Computed values

With PBEsol, we obtain for RuPd2NiGe2 (space group P-4m2) (+1.5% uniaxial strain along [001]) (remark: without LO-TO splitting) a maximum zone-center phonon frequency (no LO-TO splitting) of 280 cm-1.
With PET-OMAD-S (machine-learned potential), we obtain for Li2BeSiSe4 (space group I-4) (remark: without LO-TO splitting) a maximum zone-center phonon frequency (no LO-TO splitting) of 491 cm-1.
With r2SCAN, we obtain for Pb2CdSnSe4 (space group R3m) (+1.6% uniaxial strain along [0001], other dimensions held) (remark: without LO-TO splitting) a maximum zone-center phonon frequency (no LO-TO splitting) of 158 cm-1.
Calculations on PbSn2ZnS4 (space group Cm) with PET-MAD-S 1.6 (machine-learned potential) (remark: without LO-TO splitting) yield a maximum zone-center phonon frequency (no LO-TO splitting) of 319 cm-1.
With PBEsol, we obtain for Na2Li2SnO4 (space group C2/m) (+3% uniaxial strain along [100]) (remark: without LO-TO splitting) a maximum zone-center phonon frequency (no LO-TO splitting) of 583 cm-1.
Calculations on Hf3Ru2Cu (space group P4/mmm) with PBEsol (remark: without LO-TO splitting) yield a maximum zone-center phonon frequency (no LO-TO splitting) of 204 cm-1.
Calculations on BrF5 (space group Cmc21) (at 1.5 GPa) with r2SCAN+D3(BJ) (remark: without LO-TO splitting) yield a maximum zone-center phonon frequency (no LO-TO splitting) of 679 cm-1.
With PBEsol, we obtain for Ba2RuZnN (space group P4/mmm) (remark: without LO-TO splitting) a maximum zone-center phonon frequency (no LO-TO splitting) of 687 cm-1.
With PBEsol, we obtain for Hg3BeSe2Te2 (space group R3m) (remark: without LO-TO splitting) a maximum zone-center phonon frequency (no LO-TO splitting) of 467 cm-1.
With HSE06, we obtain for monoclinic Cu2SiS3 (+1.8% shear strain between [010] and [100]) (remark: without LO-TO splitting) a maximum zone-center phonon frequency (no LO-TO splitting) of 572 cm-1.
With r2SCAN, we obtain for Co2NiCu3Sn6 (space group R-3) (at 8 GPa) (remark: without LO-TO splitting) a maximum zone-center phonon frequency (no LO-TO splitting) of 282 cm-1.
Calculations on Mg2Hg4Se5S (space group Cm) (+0.75% biaxial strain in the (100) plane) with PBEsol (remark: without LO-TO splitting) yield a maximum zone-center phonon frequency (no LO-TO splitting) of 331 cm-1.